Computed values

* TiNiRh₂ [P4/mmm]: DFT (r2SCAN) bulk modulus 232 GPa
* YbAgS₂ [I4₁/amd], (0 0 1) facet: r2SCAN+rVV10 surface energy 0.6 J/m2
* Cu₂BeSnTe₄ [I4̄]: r2SCAN+rVV10 net magnetic moment 0.0 μB/atom
* FeZrSbO₆ [P312]: hybrid DFT (HSE06) net magnetic moment 0.0 μB/atom